First-principles data

Formula, Method, Reaction energy [eV]
reaction of HF with the H₂Si unit of an H-terminated Si₄O₄ ring, ωB97M-V (PySCF), -0.391